Simulation summary

At the r²SCAN level, an extra La atom in amorphous GeO2 (charge +3, mean over cells' lowest sites) (remark: a learned potential made the glass) shows a Bader charge of La of 2.31 e and a M_tot of 0.0 μ_B.
At the LAK ΔSCF on r²SCAN geometries level, a Ga atom (with a share of the trapped electrons; neighbours O at 1.87, 1.89 and 1.94 Å; nearest metal Zn at 2.34 Å; 2.52 Å from the defect) at interstitial H (charge -1; as a hydroxyl; nearest metals Ga at 2.3 Å, Zn at 2.5 Å, Ga at 2.5 Å, Ga at 2.8 Å and Zn at 3.0 Å) in amorphous InGaZnO_x (In/Ga/Zn molar ratio 1/1/2) (remark: not checked against measurements; a learned potential made the glass; metals trap two of the electrons, and in HSE06 such forms are almost never as stable as charge +1; includes a lasting rearrangement of the glass; without the cell's charged background, about 0.2 eV higher per unit of positive charge) shows a Ga 2p BE shift vs. mean Ga BE of the defect-free film of -0.75 eV.